Ga3NSb2 in I-4m2 was studied in r2SCAN meta-GGA, where its volume equals 21.9 Å³ per atom.
ordered Ta0.5Nb0.5Ru in P4/mmm was studied in PET-MAD-S 1.6 (machine-learned potential), where its volume equals 15.9 Å³ per atom.
TiTaCo2Si2 in Pmn2_1 was studied in MACE-MPA-0 (machine-learned potential), where its volume equals 13.2 Å³ per atom.
Within DFT (PBEsol), LiLaSb2 in P4/nmm is found to have a volume of 25.6 Å³ per atom.
NiCo2Si6 in Immm was studied in MACE-MPA-0 (machine-learned potential), where its volume equals 13.1 Å³ per atom.
Within PET-OMat-S (machine-learned potential), In7Mo in Im-3m (remark: not the ground state) is found to have a volume of 24.2 Å³ per atom.
Ca2Si3B in R32 was studied in DFT (PBE), where its volume equals 18.8 Å³ per atom.
Within r2SCAN meta-GGA, Y3InGa2N6 in Cm is found to have a volume of 12.7 Å³ per atom.